{"compound": "ordered Sr0.6Ca0.4O", "space_group": "C2/m, #12", "system": "neutral vacant O site (next to 1 Ca and 5 Sr), supercell size: 30 atoms", "method": "RPBE", "cell spin magnetic moment [μB]": 0.000, "largest single-site spin moment (m_max) [μB]": 0.000}
{"compound": "yttrium scandium indium nitride YSc3InN5", "space_group": "Cm, #8", "system": "neutral vacant Sc site (site 3 of 3), supercell size: 30 atoms", "method": "DFT (PBEsol)", "remark": "doubtful", "cell spin magnetic moment [μB]": 0.230, "largest single-site spin moment (m_max) [μB]": 0.028}
{"compound": "cubic sodium selenoantimonate", "system": "As-on-Se substitution, site fraction 1/16", "method": "DFT (PBE)", "cell spin magnetic moment [μB]": 1, "largest single-site spin moment (m_max) [μB]": 0.245}
{"compound": "ordered In0.5Al0.5N", "space_group": "I-42d, #122", "system": "neutral vacant In site, supercell size: 32 atoms", "method": "DFT (PBE)", "cell spin magnetic moment [μB]": 1, "largest single-site spin moment (m_max) [μB]": 0.169}
{"compound": "cesium tin(IV) iodide double perovskite", "system": "Te-on-I substitution, site fraction 1/24", "method": "PBE+D3(BJ)", "remark": "doubtful: the moment doesn't fit the electron count, so bands are partly filled on this k-mesh", "cell spin magnetic moment [μB]": 1.247, "largest single-site spin moment (m_max) [μB]": 0.482}
{"compound": "cubic perovskite rubidium magnesium fluoride", "system": "Sr-on-Rb substitution, dopant: Sr, 12.5%", "method": "PBEsol+D3", "remark": "doubtful", "cell spin magnetic moment [μB]": 0.297, "largest single-site spin moment (m_max) [μB]": 0.016}
{"compound": "Cd3Zn3S5Te", "space_group": "P3m1, #156", "system": "Al-on-Zn substitution (site 1 of 3), site fraction 1/9", "method": "optB86b-vdW", "remark": "doubtful", "cell spin magnetic moment [μB]": 0.440, "largest single-site spin moment (m_max) [μB]": 0.027}
{"compound": "ScGe2SbTe5", "space_group": "P3m1, #156", "system": "neutral Te-on-Sb antisite defect, supercell size: 36 atoms", "method": "DFT (LDA)", "remark": "doubtful", "cell spin magnetic moment [μB]": 0.000, "largest single-site spin moment (m_max) [μB]": 0.000}
{"compound": "hexagonal sodium bismuthide", "space_group": "P6_3/mmc, #194", "system": "neutral vacant Na site (9-fold site), supercell size: 24 atoms", "method": "HSEsol", "remark": "doubtful", "cell spin magnetic moment [μB]": 0.000, "largest single-site spin moment (m_max) [μB]": 0.000}
{"compound": "indium aluminum oxide InAlO3", "space_group": "P6_3/mmc, #194", "system": "N-on-O substitution (4-fold site), site fraction 1/18", "method": "DFT (PBEsol)", "cell spin magnetic moment [μB]": 1, "largest single-site spin moment (m_max) [μB]": 0.384}
{"compound": "Hf2N2S", "space_group": "P-3m1, #164", "system": "C-on-N substitution, dopant: C, 25%", "method": "PW91", "remark": "doubtful: the moment doesn't fit the electron count, so bands are partly filled on this k-mesh", "cell spin magnetic moment [μB]": 0.593, "largest single-site spin moment (m_max) [μB]": 0.122}
{"compound": "cadmium metastannate (CdSnO3)", "space_group": "C2/m, #12", "system": "neutral vacant Sn site, supercell size: 30 atoms", "method": "DFT (PBEsol)", "cell spin magnetic moment [μB]": 4, "largest single-site spin moment (m_max) [μB]": 0.803}
{"compound": "potassium tantalum oxide K3TaO8", "space_group": "I-42m, #121", "system": "neutral vacant K site (4-fold site), supercell size: 24 atoms", "method": "r²SCAN+rVV10", "cell spin magnetic moment [μB]": 1, "largest single-site spin moment (m_max) [μB]": 0.108}
{"compound": "sodium iodide (NaI)", "space_group": "Fm-3m, #225", "system": "Te-on-I substitution, dopant: Te, 25%", "method": "DFT (r2SCAN)", "cell spin magnetic moment [μB]": 1, "largest single-site spin moment (m_max) [μB]": 0.337}
{"compound": "ordered Ge0.25Si0.75", "space_group": "P-4m2, #115", "system": "Co-on-Si substitution (next to 4 Si), site fraction 1/24", "method": "hybrid DFT (HSE06)", "remark": "doubtful", "cell spin magnetic moment [μB]": 1, "largest single-site spin moment (m_max) [μB]": 1.347}
{"compound": "ordered In0.25Ga0.75N", "space_group": "P3m1, #156", "system": "neutral vacant In site, supercell size: 32 atoms", "method": "RPBE+D3", "remark": "doubtful: the moment doesn't fit the electron count, so bands are partly filled on this k-mesh", "cell spin magnetic moment [μB]": 2.598, "largest single-site spin moment (m_max) [μB]": 0.229}
{"compound": "magnesium gallium aluminum oxide MgGaAlO4", "space_group": "Imma, #74", "system": "Sb-on-Mg substitution, site fraction 1/4", "method": "DFT (PBE)", "cell spin magnetic moment [μB]": 0.963, "largest single-site spin moment (m_max) [μB]": 0.262}
{"compound": "cubic dicalcium germanide", "system": "neutral vacant Ge site, supercell size: 48 atoms", "method": "hybrid DFT (HSE06)", "cell spin magnetic moment [μB]": 2, "largest single-site spin moment (m_max) [μB]": 0.021}
{"compound": "LiC", "space_group": "Immm", "system": "neutral H interstitial, under -1.2% of biaxial strain in the (001) plane, 32-atom cell", "method": "DFT (r2SCAN)", "cell spin magnetic moment [μB]": 1, "largest single-site spin moment (m_max) [μB]": 0.153}
{"compound": "MgFe2O4", "space_group": "Imma", "system": "Zn substituting for Mg, 1 in 4", "method": "DFT (PBEsol)", "cell spin magnetic moment [μB]": 0.003, "largest single-site spin moment (m_max) [μB]": 3.678}
{"compound": "tetragonal spinel manganese(II,III) oxide", "system": "Cr-on-Mn substitution (site 1 of 2), site fraction 1/12", "method": "PBE+U", "remark": "doubtful: the moment doesn't fit the electron count, so bands are partly filled on this k-mesh", "cell spin magnetic moment [μB]": 13.63, "largest single-site spin moment (m_max) [μB]": 4.476}
{"compound": "BN", "space_group": "P-6m2", "system": "C substituting for N (site 1 of 2), 1 in 18", "method": "rev-vdW-DF2", "cell spin magnetic moment [μB]": 0.999, "largest single-site spin moment (m_max) [μB]": 0.270}
{"compound": "beta-chromium phosphate", "system": "Sn-on-P substitution, dopant: Sn, 25%", "method": "DFT (r2SCAN)", "remark": "not the ground state", "cell spin magnetic moment [μB]": 11, "largest single-site spin moment (m_max) [μB]": 2.835}
{"compound": "rock salt zinc oxide", "system": "Cu-on-Zn substitution, site fraction 1/16", "method": "DFT (LDA)", "remark": "doubtful", "cell spin magnetic moment [μB]": 0.000, "largest single-site spin moment (m_max) [μB]": 0.000}